Within DFT-LDA, the (11$\bar{2}$0) hexagonal TiCuAl surface [P$\bar{6}$m2, No. 187] (t$_{film}$ = 8.4 Å) (remark: doubtful: it includes the strain energy of another functional's geometry) is found to have a γ$_{surf}$ of 2.11 J m⁻².
Within DFT (PBEsol), hexagonal Hf$_{4}$GeC$_{2}$P [P$\bar{6}$m2, No. 187] is found to have an elastic stiffness constant C$_{33}$ of 320.5 GPa, an elastic stiffness constant C$_{44}$ of 140.2 GPa, an isotropic Poisson ratio (VRH) of 0.229, a polycrystalline longitudinal elastic wave velocity v$_{l}$ of 5.370 km s⁻¹, a S-wave velocity of the polycrystalline material of 3.185 km s⁻¹ and a Debye temperature from elastic wave velocities of 424.1 K.
Within DD-RSH-CAM, CdHgZn2S4 [Pm] is found to have a calculated largest eigenvalue gap in the neighborhood of the Fermi level of 2.307 eV and a calculated E$_{gap}$ (HOMO-LUMO) of 2.307 eV.
Within DFT-LDA, a neutral vacancy on the zinc sublattice (site 1 of 3) in tetragonal CaZn$_{11}$ [I4$_{1}$/amd, No. 141] (24-atom simulation cell) is found to have a density of electronic states g(E) within roughly 0.4 eV on either side of the Fermi level of 0.225 states/eV per atom.
Within rev-vdW-DF2, the (100) surface of TaNb2Si2 [P4/mbm] (13.4 Å film) (remark: doubtful: it includes the strain energy of another functional's geometry) is found to have a γ$_{surf}$ of 2.68 J m⁻².
Within PET-OMat-S+D3(BJ) (machine-learned potential), monoclinic Bi$_{4}$Se$_{3}$SCl$_{4}$ [Pm, No. 6] is found to have an atomic volume of 27.1 Å³/atom.
Lanthanum-site strontium in rhombohedral Ca$_{2}$LaAl$_{9}$ [R$\bar{3}$m, No. 166] (substitution level 1/4) was studied in vdW-DF3-opt2 (remark: doubtful: it includes the strain energy of another functional's geometry), where its substitutional energy equals 0.74 eV.
Silicon-site germanium (site 2 of 4) in monoclinic Pd$_{3}$NiSi$_{4}$ [Pm, No. 6] (substitution level 1/16) was studied in r2SCAN meta-GGA, where its density of electronic states g(E) within roughly 0.4 eV on either side of the Fermi level equals 0.281 states/eV per atom.
orthorhombic YTeO [Cmce, No. 64] was studied in SevenNet-0 (machine-learned potential), where its ΔE$_{f}$ equals -2.38 eV atom⁻¹.
Within HSE06 hybrid DFT, a neutral Rb interstitial in RbTe [Pbam] (32-atom cell) (remark: doubtful: the cell, or its vacuum, may be too small for this result) is found to have a calculated largest eigenvalue gap in the neighborhood of the Fermi level of 0.512 eV and a calculated E$_{gap}$ (HOMO-LUMO) of 0.000 eV.
Within HSE06 hybrid DFT, the (100) orthorhombic Ga$_{5}$NPAs$_{3}$ surface [Imm2, No. 44] (t$_{film}$ = 7.6 Å) is found to have a γ$_{surf}$ of 0.61 J m⁻².
Within TASK, Ag substituting for Sc in wolframite-type ScNbO4 [P2/c] (1 in 4) is found to have a cell spin magnetic moment of 2 Bohr magnetons and a highest spin moment of any atom of 0.770 Bohr magnetons.